| formula | space group | theory | computed min. direct gap [eV] |
|---|---|---|---|
| sodium lanthanum yttrium selenide Na2LaYSe4 | P2/m | r2SCAN | 2.420 |